Computed values

MnNiZn2Te4 [Pmm2, #25], (001) biaxial strain, ε = +1%
functional: GGA-PBEsol
remark: doubtful
maximum atom-resolved spin moment: 3.926 μB

HfTiSSe3 [P3m1, #156]
functional: GGA-PBE
remark: doubtful: it includes the strain energy of another functional's geometry
formation energy from the elements: -1.27 eV per atom

RuPt [R-3m, #166], (0001) biaxial strain, ε = +1%
functional: TPSS
atomic volume: 14.6 A^3/atom

InScSe3 [P63/mmc, #194]
functional: GGA-PBE
bulk modulus B: 54 GPa

ordered NiGe0.5Si0.5 [P21, #4]
functional: r2SCAN+rVV10
atomic volume: 11.8 A^3/atom

NiCu2Al [F-43m, #216]
functional: SevenNet-0 (machine-learned potential)
C11: 144.2 GPa
C12: 151.9 GPa
C44: 69.38 GPa

CdHg5Se6 [P1, #1]
functional: GGA-PBEsol
formation energy from the elements: -0.23 eV per atom

Sc3GaN4 [I4/mmm]
functional: GGA-PBE
atomic volume: 11.1 A^3/atom

MnIrGa2 [P4/mmm, #123]
functional: PET-OMat-S (machine-learned potential)
lowest ω_opt(Γ) (< 0 if imaginary): 91.66 cm-1

ordered MoSe1.5Te0.5 [P-3m1, #164]
functional: LDA
remark: doubtful: it includes the strain energy of another functional's geometry
relative energy vs. the P3m1 ordering with 6% heteroatomic pairs: 1.785 meV atom⁻¹

Ti2N2FBr, sheet, biaxially strained in plane by +1%
functional: GGA-PBEsol
remark: doubtful
ionization potential (IP): 6.56 eV

ZnN2O6 [Pa-3, #205], uniaxial strain ∥ [111]: +3%
functional: PET-MAD-S 1.6+D3(BJ) (machine-learned potential)
energy relative to the unstrained structure: 1.863 meV atom⁻¹
uniaxial stress (tension positive): 1.780 GPa